Simulation summary

orthorhombic Fr$_6$Rb$_2$Cu$_5$Ag$_3$ (space group Fmmm, #69)
functional: HSE06
energy of mixing from Fr3RbAg4 and Fr3RbCu4 in the Pmmm structure: 1.359 meV/atom